{"compound": "gas-phase dissociative electron attachment e⁻ + Nb(NtBu)Cl → Nb(NtBu) + Cl⁻", "method": "CCSD(T)//ωB97X-D3(BJ)", "remark": "not checked against measurements; some of this molecule's thresholds have a large triples correction", "thermochemical threshold energy at 0 K [eV]": 1.22}
{"compound": "gas-phase dissociative ionization e⁻ + NbF4(NHtBu) → NbF4⁺ + NHtBu + 2 e⁻", "method": "r2SCAN-D4//ωB97X-D3(BJ)", "remark": "not checked against measurements", "thermochemical threshold energy at 0 K [eV]": 11.32}
{"compound": "electron-induced ion-pair dissociation of gaseous SF5Br into F⁻ and a weakly bound SF4Br⁺ complex", "method": "CCSD(T)//ωB97X-D3(BJ)", "remark": "not checked against measurements", "thermochemical threshold energy at 0 K [eV]": 9.44}
{"compound": "gas-phase ion-pair formation e⁻ + Zr(OMe)4(SMe2) → Zr(OMe)3(SMe2)⁺ + OCH3⁻ + e⁻", "method": "PBE0-D3(BJ)//ωB97X-D3(BJ)", "remark": "not checked against measurements", "thermochemical threshold energy at 0 K [eV]": 7.55}
{"compound": "the gas-phase dissociative ionization e⁻ + HfCl3(O2CH) → HfCl3⁺ + O2CH + 2 e⁻", "method": "CCSD(T)//ωB97X-D3(BJ)", "remark": "not checked against measurements", "thermochemical threshold energy at 0 K [eV]": 13.59}
{"compound": "gas-phase ion-pair formation e⁻ + ZrF3(NMe2) → ZrF3⁻ + NMe2⁺ (rearranged) + e⁻", "method": "CCSD(T)//ωB97X-D3(BJ)", "remark": "not checked against measurements", "thermochemical threshold energy at 0 K [eV]": 8.58}
{"compound": "the gas-phase dissociative electron attachment e⁻ + GeMe(OMe)2 → Ge(OMe)2⁻ + CH3", "method": "CCSD(T)//ωB97X-D3(BJ)", "remark": "not checked against measurements", "thermochemical threshold energy at 0 K [eV]": 0.75}
{"compound": "gas-phase dissociative ionization e⁻ + NiMe2(cod) → NiMe(cod)⁺ + CH3 + 2 e⁻", "system": "cod: 1,5-cyclooctadiene", "method": "r2SCAN-D4//ωB97X-D3(BJ)", "remark": "not checked against measurements; a ground state's spin is unsure", "thermochemical threshold energy at 0 K [eV]": 8.16}